SmAl₂C₂ (P-3m1, trigonal) | r2SCAN, for the best-conducting or the mean polarisation | photon energy at which transitions between bands give an ε2 of 1 for the best-conducting or the mean polarisation 1.07 eV
ZrSnO3 (R-3), gap: HSE06, wavelength: 193, period: 100, width: 30, height: 150 | Meep, on r2SCAN with the gap of HSE06 | wire-grid extinction ratio at 193 nm 46.3 dB | wire-grid transmittance at 193 nm 28 %
chalcopyrite GaAlAs2 (I-42d), (211) surface | r²SCAN | surface energy 0.93 J/m²
ReAl (Pm-3m, cubic) | r²SCAN | volume 14.1 Å³ per atom
Mg2HgTe3 (Cc) | r2SCAN+rVV10 | volume 33.8 Å³ per atom
ordered In₀.₈Ga₀.₂N (I-4, tetragonal) | r2SCAN+rVV10 | bulk modulus 153 GPa
K₂Cu₃O₂I (R-3m, rhombohedral) | r²SCAN | volume 24.8 Å³ per atom
LiSr₆Al₆TaO₁₈ (R-3, rhombohedral) | r²SCAN | density 4.37 g/cm³ | energy above competing phases 62 meV/atom | cohesive energy 6.10 eV/atom
SbSe₂ (C2/m, monoclinic) | a photodiode's simulation (drift-diffusion, with HSE06's gap and carriers and r2SCAN+rVV10's spectrum) | photodiode bandwidth 5.23 GHz | bandwidth-efficiency product 3.49 GHz | saturation current density 3220.6 A/cm² | quantum efficiency at 980 nm 67 %
GaAlTeO₆ (P4₂nm, tetragonal) | MPB, on r2SCAN with the gap of HSE06 | shortest wavelength at which a waveguide's dispersion is anomalous 551 nm
AgGa₂Si₂As₅ (Imm2, orthorhombic), temperature: 300, grain: 50 | Boltzmann equation in PET-MAD, on a structure that the potential relaxed and DFT didn't | mean lattice thermal conductivity at 300 K by the Boltzmann equation in a learned potential 6.18 W/(m K) | lattice thermal conductivity in its best direction at 300 K by the Boltzmann equation in a learned potential 7.53 W/(m K) | lattice thermal conductivity in its worst direction at 300 K by the Boltzmann equation in a learned potential 5.07 W/(m K) | ratio of the best direction's lattice thermal conductivity to the worst's at 300 K by the Boltzmann equation in a learned potential 1.49 | mean lattice thermal conductivity with one isotope of each element at 300 K by the Boltzmann equation in a learned potential 6.23 W/(m K) | mean width of the phonons, as a share of their frequency, at 300 K by the Boltzmann equation in a learned potential 1.06 %
Cd2SeS (I-42d) | r²SCAN | magnetic moment 0.00 μB per atom